Formula & Case & Functional & Remark & Result \\
\hline
freestanding HfO$_2$ membrane with (001) faces and 2 cation layers, derived from the tetragonal P42/nmc polymorph & orientation given for a 3.6 × 3.6 × 5.2 Å bulk cell, each surface carrying 2 adsorbed H$_2$O per 25 Å² & r2SCAN+rVV10 & not checked against measurements; it may have no barrier to the lower form; sensitive to the arrangement of H; only metastable & spacing between cation layers 1 and 2 (counted from the face with the higher vacuum level) 2.540 Å \\
unsupported (100) nanosheet of 8 cation layers taken from cubic rock-salt AlN (Fm-3m) & 2×2 surface unit cell, area 32 Å², H$_2$O adsorbed on both sides, 3 on each & r2SCAN+rVV10 & not checked against measurements; it may have no barrier to the lower form; only metastable & spacing between cation layers 1 and 2 (counted from the surface, mean of both faces) 2.096 Å; spacing between cation layers 2 and 3 (counted from the surface, mean of both faces) 2.008 Å; spacing between cation layers 3 and 4 (counted from the surface, mean of both faces) 2.018 Å; spacing between cation layers 4 and 5 (counted from the surface, mean of both faces) 2.015 Å \\